Relaxed structures from a DFT study of a free-standing (001) film of 8 cation layers cut from polar orthorhombic (Pca21) HfO2; polar axis c, bare, faces named by its polarization as cut

They can include metastable forms, forms that only their symmetry keeps from distorting, and reference structures, such as a clean host or a free molecule. Many lattices were held, and may come from another functional. Learned potentials proposed many of the starting structures, and made any amorphous part.

A film (16 Hf and 32 O atoms), relaxed in r2SCAN+rVV10:
48
Lattice="5.0147 0 0 0 5.2247 0 0 0 34.4" pbc="T T F"
O 0.563 1.111 6.98
O 2.93 3.699 7.159
Hf 4.368 2.395 7.873
Hf 1.742 5.028 8.03
O 3.055 1.181 8.712
O 0.249 3.906 8.914
O 0.409 1.42 9.596
O 2.571 4.183 9.863
Hf 3.955 0.336 10.502
Hf 1.288 2.905 10.742
O 2.671 1.551 11.44
O 4.876 4.09 11.649
O 0.038 1.428 12.184
O 2.291 3.852 12.472
Hf 0.921 5.122 13.239
Hf 3.573 2.503 13.271
O 2.259 1.175 14.054
O 0.033 3.624 14.329
O 4.81 0.971 14.782
O 2.664 3.484 15.076
Hf 1.249 2.128 15.722
Hf 3.917 4.753 16.024
O 2.523 0.888 16.685
O 0.37 3.602 16.955
O 0.144 1.028 17.389
O 2.924 3.819 17.732
Hf 4.296 2.542 18.486
Hf 1.615 5.169 18.506
O 2.975 1.239 19.243
O 0.103 4.076 19.607
O 0.411 1.499 20.014
O 2.466 4.255 20.367
Hf 3.96 0.325 20.944
Hf 1.212 2.977 21.294
O 2.739 1.689 21.803
O 4.698 4.065 22.237
O 0.083 1.399 22.658
O 2.041 3.777 23.087
Hf 3.579 2.494 23.594
Hf 0.8 5.126 23.932
O 2.365 1.131 24.433
O 4.373 3.962 24.833
O 4.687 1.43 25.393
O 1.72 4.264 25.728
Hf 3.143 0.324 26.309
Hf 0.473 2.982 26.511
O 1.98 1.708 27.148
O 4.279 4.264 27.42
